- Bi3 Li2 Na1 S6 (C2/m): optB88-vdW (remark: doubtful: the cell and its end members may not have kept one structure) mixing energy relative to NaBiS₂ and LiBiS₂ in the R3̄m structure 6.290 meV atom⁻¹
- Bi3 Li1 Na2 S6 (C2/m): PET-OMat-S (machine-learned potential) (remark: doubtful: the cell and its end members may not have kept one structure) mixing energy relative to NaBiS₂ and LiBiS₂ in the R3̄m structure 6.854 meV atom⁻¹